Calculated properties

When HfCuInS3 (P2_1/m) is calculated with PET-OMat-S (machine-learned potential), the θD from the mean sound velocity is 223.7 K.
We ran r2SCAN meta-GGA on W at the Ti position (WTi) in ilmenite TiNiO3 (R-3) (sublattice concentration 1/8) (remark: not the ground state; doubtful) and found that its total spin moment ms of the cell is 14 Bohr magnetons and its maximum site-projected spin moment is 1.651 Bohr magnetons.
When a free-standing 2D crystal of MnGeTe3 (R-3) (N = 2 layers) is calculated with rVV10 (remark: doubtful: this method may have relaxed the cell to another structure than the given one), the E_vac − EF is 4.63 eV.
When a (001) film of MgZrSn (about 8 Å thick (on the ordered crystal's own axes), with Pb for the outermost Sn) is calculated with TM, the average DOS within approximately ±0.2 eV of the Fermi level is 0.741 states/eV per atom.
We ran r2SCAN meta-GGA on the (110) face of Zn2RuSc2 (I4/mmm) (9.1 Å thick film) and found that its mean nearest-neighbor separation is 2.658 Å, its geometric slab thickness excluding atomic radii is 7.017 Å and its shortest nearest-neighbor distance is 2.598 Å.
When the (001) face of ZrCu2Na2S4 (C2/m) (6.5 Å thick film) is calculated with r2SCAN meta-GGA, the electron affinity (EA) is 2.41 eV.
When a (11-20)-oriented film of NaKGe2As2 (approx. thickness 8 Å, Li instead of the outermost Na) is calculated with DFT-LDA (remark: doubtful: the cells may differ in a second way, such as a distortion that only some of them made, so their differences needn't come from the stated change), the calculated bandgap energy is 0.72 eV.
When a (100)-oriented film of NiCo2Ta (approximately 9 Å thick) is calculated with DFT (PBEsol), the E_vac − EF is 4.54 eV.
We ran HSE06 hybrid DFT on the (100) face of Cu2Ge3O8 (C2/m) (9.6 Å thick film) (remark: not the ground state) and found that its electron affinity (EA) is 4.61 eV.
We ran vdW-DF3-opt1 on the (110) face of Al2Ir3Mo (P4/mmm) (4.1 Å thick film) (remark: doubtful: it includes the strain energy of another functional's geometry) and found that its surface energy is 2.74 J/m^2.
We ran HSE06 hybrid DFT on Nb2TaGe2 (P4/mbm) (remark: doubtful: it includes the strain energy of another functional's geometry) and found that its ΔHf is -0.53 eV/atom.
We ran r2SCANh on O at the F position (OF) (next to 1 Mn and 1 Ti) in MnTi2F9 (P-3m1) (sublattice concentration 1/27) and found that its calculated largest eigenvalue gap in the neighborhood of the Fermi level is 1.214 eV, its calculated energy separation between the highest filled and lowest empty states is 0.499 eV, its total spin moment ms of the cell is 17 Bohr magnetons and its maximum site-projected spin moment is 4.410 Bohr magnetons.
We ran HSE06 hybrid DFT on a neutral Na interstitial in NaAlP2S6 (Fdd2) (40-atom cell) (remark: doubtful) and found that its total spin moment ms of the cell is 0.000 Bohr magnetons and its maximum site-projected spin moment is 0.000 Bohr magnetons.
When a neutral vacancy on the Ca sublattice (VCa) (site 1 of 2) in CaF2 (P-62m) (periodic cell with 27 atoms) is calculated with r2SCAN+D3(BJ), the total spin moment ms of the cell is 2 Bohr magnetons and the maximum site-projected spin moment is 0.280 Bohr magnetons.
When Mo substituting for Bi in Pd2BiTe3 (P-3m1) (1 in 6) is calculated with r2SCAN+rVV10, the average DOS within approximately ±0.4 eV of the Fermi level is 0.521 states/eV per atom.
When a free-standing 2D crystal of PtSnZrS6 (Cm) (1 ML) is calculated with optB88-vdW, the ionization potential (IP) is 6.71 eV.
When F substituting for N (3-fold site) in W2N3 (P63/mmc) (1 in 24) is calculated with HSE06+D3(BJ), the average DOS within approximately ±0.4 eV of the Fermi level is 0.220 states/eV per atom.
When Fe2Al (I4/mmm) is calculated with DFT (PBEsol) (remark: doubtful: it relaxed to a cell whose proportions differ from the given one's by over 8%), the ΔHf is -0.23 eV/atom.
We ran HSE06 hybrid DFT on the (11-20) face of MoW2TaP4 (P-6m2) (8.1 Å thick film) and found that its E_vac − EF is 4.56 eV.
When Pd substituting for Rh in CrRh (P4/mmm) (1 in 16) is calculated with r2SCAN meta-GGA, the ΔE_sub is 0.49 eV.
When Mo2W2Ta3 (P-1) is calculated with r2SCAN+rVV10, the average volume per atom is 16.5 Å³/atom.
When Ga at the Zn position (GaZn) (site 2 of 3) in Sn3AlZn4Sr2 (C222) (sublattice concentration 1/12) is calculated with DFT (PBEsol), the ΔE_sub is 0.10 eV.
We ran HISS on a free-standing 2D crystal of SnGeS2Se2 (P2_1/m) (N = 4 layers) and found that its calculated bandgap energy is 1.32 eV.
When Mg at the In position (MgIn) (site 2 of 2) in Ga6In2AsSb7 (P1) (sublattice concentration 1/6) is calculated with SG4 (remark: doubtful: it includes the strain energy of another functional's geometry), the ΔE_sub is -0.07 eV.